Li$_{2}$YCu$_{2}$As$_{2}$ in R$\bar{3}$m, no. 166 / r²SCAN / intrinsic resistivity at 300 K 57 μΩ-cm
Zr$_{3}$OsGa$_{5}$ in P$\bar{6}$2m, no. 189 / GGA-PBEsol / intrinsic resistivity at 300 K 48 μΩ-cm
GaTh3Se3 in Pm-3m / r²SCAN / intrinsic resistivity at 300 K 31 μΩ-cm
CsCl-type LiAg in Pm$\bar{3}$m, no. 221 / GGA-PBEsol / intrinsic resistivity at 300 K 7 μΩ-cm
AcPtSi$_{3}$ in I4mm, no. 107 / r²SCAN / intrinsic resistivity at 300 K 18 μΩ-cm
ScWTcOs in Pmma, no. 51 / r²SCAN / intrinsic resistivity at 300 K 7 μΩ-cm
cubic CeRu₃C in Pm3̄m / r²SCAN / intrinsic resistivity at 300 K 16 μΩ-cm
LaGa2 in P6/mmm / r²SCAN / intrinsic resistivity at 300 K 54 μΩ-cm
ordered Li$_{2}$Ba$_{0.5}$Ca$_{0.5}$Pt$_{2}$ in P4/mmm, no. 123 / r²SCAN / intrinsic resistivity at 300 K 12 μΩ-cm
MgPt2Cd in P4/mmm / GGA-PBEsol / intrinsic resistivity at 300 K 4 μΩ-cm
CaIrH3 in Pm-3m / r²SCAN / intrinsic resistivity at 300 K 2 μΩ-cm
Pt2InSb in Pmma / r²SCAN / intrinsic resistivity at 300 K 12 μΩ-cm
Ti2SiC in P63/mmc / r²SCAN / intrinsic resistivity at 300 K 18 μΩ-cm
B1 NbC / GGA-PBEsol / intrinsic resistivity at 300 K 18 μΩ-cm [expt.: resistivity 19 μΩ cm]
PbNbSe$_{2}$ in P$\bar{6}$m2, no. 187 / GGA-PBEsol / intrinsic resistivity at 300 K 36 μΩ-cm
RaAuH2 in I4/mcm / GGA-PBEsol / intrinsic resistivity at 300 K 34 μΩ-cm
ThSnSe in P4/nmm / GGA-PBEsol / intrinsic resistivity at 300 K 12 μΩ-cm